With MS-PBEl, we obtain for monoclinic lanthanum orthotantalate (remark: doubtful: it includes the strain energy of another functional's geometry) a ΔEf of -3.18 eV atom⁻¹.